{"compound": "ZrNiSi", "space_group": "Imm2", "system": "neutral Zr interstitial, 24-atom cell, from the pure elements", "method": "DFT (PBEsol)", "defect formation energy [eV]": 4.25}
{"compound": "NbCr2Se6", "space_group": "C2/m", "system": "sheet, 2 layers", "method": "HISS", "net moment [μB per atom]": 0.61}